{"compound": "orthorhombic Zn3RhLa2", "space_group": "Pmm2, No. 25", "system": "Pt on the Rh site, 1 of 4 replaced", "method": "r²SCAN", "lattice constant a [angstrom]": 3.935, "lattice parameter b [angstrom]": 4.487, "unit-cell parameter c [angstrom]": 7.668, "average distance from the dopant site to its 3 nearest neighbors [angstrom]": 2.606, "per-atom volume change ΔV/V0 [%]": 0.208}
{"compound": "rhombohedral La2AsBi", "space_group": "R-3m, No. 166", "system": "S on the Bi site, 1 of 7 replaced", "method": "r²SCAN", "lattice constant a [angstrom]": 4.499, "unit-cell parameter c [angstrom]": 22.20, "average distance from the dopant site to its 6 nearest neighbors [angstrom]": 3.177, "per-atom volume change ΔV/V0 [%]": -2.244}
{"compound": "tetragonal Al2Ni2PtCo", "space_group": "P4mm, No. 99", "method": "GGA-PBEsol", "lattice constant a [angstrom]": 2.829, "unit-cell parameter c [angstrom]": 8.991, "density ρ [g cm⁻³]": 9.817, "avg. NN distance rNN [angstrom]": 2.458, "shortest interatomic distance [angstrom]": 2.402}
{"compound": "Co8Ga", "space_group": "I4/mmm", "system": "Zn substituting for Co (next to 11 Co and 1 Ga), 12.5% Zn", "method": "GGA-PBEsol", "lattice constant a [angstrom]": 7.509, "unit-cell parameter c [angstrom]": 3.483, "average distance from the dopant site to its 12 nearest neighbors [angstrom]": 2.508, "per-atom volume change ΔV/V0 [%]": 2.360}